amorphous-like RuO2 layer on Ru(0001) with 3.8 surface OH per nm² (modelling Ru's native oxide), reaction O-H* + Ru(EtCp)2 → O-Ru(EtCp)* + EtCpH (Ru(EtCp)2 = bis(ethylcyclopentadienyl)ruthenium) at a full inhibitor layer of butanethiol (bound by BuSH + OH* → C4H9S* + H2O; 3.8 per nm²), less one molecule per cell,, 1.57 nm² surface unit cell / r2SCAN+rVV10 (remark: a spectator ligand has slipped on or left its metal; an unconfirmed saddle; one patch of a glass that a learned potential made; the reference layer relaxed to a lower form) / reacting H-C distance at the transition state: 1.18 Å / reacting Ru-O distance at the transition state: 2.01 Å / reacting O-H distance at the transition state: 1.68 Å / reacting Ru-C distance at the transition state (shortest of 5): 2.09 Å / reacting Ru-C distance at the transition state (longest of 5): 2.28 Å
amorphous HfO2 film surface with an areal OH density of 6.7/nm², reaction O-H* + Y(MeCp)3 → O-Y(MeCp)2* + MeCpH (Y(MeCp)3 = tris(methylcyclopentadienyl)yttrium) at a full inhibitor layer of (dimethylamino)trimethylsilane (bound by SiMe3(NMe2) + H* → SiC3H9* + C2H7N; 2.5 per nm²), less one molecule per cell,, 1.19 nm² surface unit cell / r2SCAN+rVV10 (remark: one patch of a glass that a learned potential made) / reacting H-C distance at the transition state: 1.35 Å / reacting Y-O distance at the transition state: 2.34 Å / reacting O-H distance at the transition state: 1.33 Å / reacting Y-C distance at the transition state (shortest of 5): 2.69 Å / reacting Y-C distance at the transition state (longest of 5): 4.03 Å
amorphous Al2O3 with 7.2 OH per nm², reaction O-H* + ZnEt2 → O-ZnEt* + C2H6 (ZnEt2 = diethylzinc) at a full inhibitor layer of (dimethylamino)trimethylsilane (bound by SiMe3(NMe2) + H* → SiC3H9* + C2H7N; 2.7 per nm²), less one molecule per cell,, 1.11 nm² cell / r2SCAN+rVV10 (remark: one patch of a glass that a learned potential made; the slab has a lower form) / reacting H-C distance at the transition state: 1.48 Å / reacting Zn-O distance at the transition state: 2.77 Å / reacting O-H distance at the transition state: 1.24 Å / reacting Zn-C distance at the transition state: 2.08 Å
amorphous SiO2 film surface with an areal OH density of 4.1/nm², reaction O-H* + Ir(MeCp)(chd) → O-Ir(chd)* + MeCpH (Ir(MeCp)(chd) = (1,3-cyclohexadiene)(methylcyclopentadienyl)iridium) at a full inhibitor layer of (dimethylamino)trimethylsilane (bound by SiMe3(NMe2) + H* → SiC3H9* + C2H7N; 2.8 per nm²), less one molecule per cell,, 1.45 nm² surface unit cell / r2SCAN+rVV10 (remark: one patch of a glass that a learned potential made; the slab has a lower form) / reacting H-C distance at the transition state: 1.34 Å / reacting Ir-O distance at the transition state: 2.19 Å / reacting O-H distance at the transition state: 1.29 Å / reacting Ir-C distance at the transition state (shortest of 5): 2.29 Å / reacting Ir-C distance at the transition state (longest of 5): 3.17 Å